First-principles data

BiCuOSe [No. 129], at p = 3 GPa by PET-OMAD-S (machine-learned potential) → volume 16.3 Å³/atom
Br2Cs2I4InSc [No. 2] by r2SCAN-L (remark: doubtful) → electron effective mass 3.29 m_e
ZrVIr [Imma] by LDA (remark: doubtful: it includes the strain energy of another functional's geometry) → formation energy -0.68 eV/atom
B2CoFe3 [No. 42] by PBEsol → density of states within about 0.4 eV of the Fermi level 0.824 states/eV per atom, spin polarisation near the Fermi level -11.55 %, shear modulus (Hill average) 155.2 GPa, Young's modulus (Hill average) 391.6 GPa, highest zone-centre vibration of the computed cell 581.4 cm⁻¹, largest spin moment on one atom 1.830 μB
CsRbH2Se2 [Pm] by HSE06 → calculated smallest direct gap 3.641 eV, hole mass (harmonic mean over directions) 0.966 m_e
SrAs2O6 [C2/m] by r2SCAN → static dielectric constant 26.2
Mg4InGaP2N8 [Pm] by r2SCAN → mean distance from the P site to its 4 nearest neighbours 1.663 Å
SSe2TeZn4 [No. 115] by PBEsol → formation energy -0.61 eV/atom